Calculated properties

Calculations on the gas-phase reaction SeH2 → SeH + H with PBE0-D3(BJ) yield a R(Se-H_LG) in the reactant, LG = leaving group of 1.464 Å, a total Wiberg-Mayer bond index to the leaving ligand of 0.99, a relaxed force constant of the breaking bond of 351 N/m, a Q$_{Bader}$(L), L = leaving ligand, reactant geometry of -0.09 e and an electronic bond dissociation energy without fragment relaxation of 346 kJ mol⁻¹.